{"compound": "C5N4", "space_group": "R3c", "method": "r2SCAN+D3(BJ)", "formation energy [eV/atom]": 0.67}
{"compound": "V2OH2F2", "space_group": "C2/c", "method": "r2SCAN0", "calculated bandgap [eV]": 4.03}
{"compound": "Al2Ru", "space_group": "Fddd", "system": "uniaxial strain ε = +1.2% along [010]", "method": "r²SCAN", "calculated smallest direct gap [eV]": 1.322}
{"compound": "Co3RhTi4", "space_group": "P4/mmm", "method": "WC", "mean density of states in a window of roughly ±0.2 eV centred on E_F [states/eV per atom]": 1.165, "degree of spin polarisation around E_F [%]": 16.03, "maximum site-projected spin moment [μ_B]": 0.931}
{"compound": "Ti2NiZn5", "space_group": "I4/mmm", "method": "AM05", "calculated bandgap [eV]": 0.00}
{"compound": "In2Ga3NSb4", "space_group": "R3m", "method": "MACE-MPA-0 (machine-learned potential)", "lowest optical-branch frequency at the BZ center (negative for an imaginary mode) [cm-1]": -34.34}
{"compound": "SnZrO4", "space_group": "Pmmm", "method": "r²SCAN", "relative energy E_rel (reference: I41md ordering) [meV atom⁻¹]": -26.55}
{"compound": "AuPdV2S4", "space_group": "P312", "method": "PET-MAD-S 1.6 (machine-learned potential)", "volume per atom [Å³/atom]": 16.4}
{"compound": "Bi4As2Se3", "space_group": "P-3m1", "system": "uniaxial strain ε = +1.5% along [1-100]", "method": "rev-vdW-DF2", "volume per atom [Å³/atom]": 28.3}
{"compound": "Ba2VO3H", "space_group": "Immm", "method": "AM05", "net magnetic moment μ [μ_B/atom]": 0.00}
{"compound": "Cu3Ni7", "space_group": "C2/m", "method": "PBEsol", "formation energy [eV/atom]": 0.04}
{"compound": "MnCu4Si2S7", "space_group": "C2", "method": "PBEsol", "net magnetic moment μ [μ_B/atom]": 0.36}
{"compound": "Ir10VTa", "space_group": "Imm2", "system": "+3.6% (001) biaxial strain", "method": "r²SCAN", "mean density of states in a window of roughly ±0.4 eV centred on E_F [states/eV per atom]": 0.896, "ΔE vs. the undeformed cell [meV atom⁻¹]": 67.24, "average in-plane stress (tensile positive) [GPa]": 19.24}
{"compound": "AlZn3Pt4", "space_group": "I4/mmm", "method": "SevenNet-0 (machine-learned potential)", "remark": "without LO-TO splitting", "highest optical phonon frequency at Γ [cm-1]": 288}
{"compound": "RuCaO4", "space_group": "I4_1/amd", "method": "r²SCAN", "remark": "doubtful", "effective mass of electrons [m₀]": 6.65}
{"compound": "PbPdF6", "space_group": "R-3m", "method": "vdW-DF-C09", "volume per atom [Å³/atom]": 13.2}